Computed values

compound, symmetry, case, method, remark, result
Rh, Fm-3m, "randomly placed Pd atoms on Rh sites, 25.0 per 100 lattice sites", DFT-PBEsol, -, mass density 12.6 g/cm3; volume change relative to the perfect crystal with the same number of lattice sites (uncertainty at least 0.5 percentage points) 2.0 %
amorphous SiO2 with 4.1 OH per nm², -, "band of the symmetric C-H stretch of CH2 bonded to C and N (one mode per cell) at the reacting site after the step O-H* + (O)2Hf(NEtMe)2* → (O)3Hf(NEtMe)* + HNEtMe (earlier: Hf(NEtMe)4 binds at O-H and loses NEtMe as HNEtMe, then the grafted group loses NEtMe as HNEtMe to another O-H), 1.5 nm² cell", rev-vdW-DF2, "such values missed their lab check in r2SCAN+rVV10; one small patch, and a learned potential made the glass; the product may have lower forms", ν̃_harm 2884 1/cm